DFT results

formula & space group & case & functional & theoretical bandgap [eV] \\
\hline
In$_2$GaAsPSb & Pm & 1 + 1 superlattice & PBEsol & 0.0 \\